First-principles data

crystal  space group  system  theory  remark  result
4H-CSi  -  silicon monovacancy next to germanium incorporated on the silicon sublattice, on the quasi-cubic site of Si and the quasi-cubic site of Si, net spin 2 μB at charge -2 and 1 μB at charge -3  HSE06 hybrid DFT  the spin is unsure; the pair isn't bound at some charges  transition level above valence band (-2/-3) 2.68 eV; transition level below conduction band (-2/-3) 0.46 eV
HfO2  Pca21  oxygen monovacancy next to yttrium incorporated on the hafnium sublattice, in its lowest form at each charge  DD-r2SCAN  its two charges lie on unlike sites or axes; not checked against measurements  transition level above valence band (0/-1) 4.93 eV; pressure coefficient of the transition level's height above the valence band (0/-1) 5 meV/GPa; pressure coefficient of the transition level's depth below the conduction band (0/-1) 6 meV/GPa